Computed values

Formula  Functional  Remark  Segregation energy from the same defect in bulk WSi2 (negative if bound) [eV]
diffusion of the pair of substitutional Ti and a vacancy on Si sites along the (211) twin boundary in C11b WSi2  PBEsol  not checked against measurements  -1.89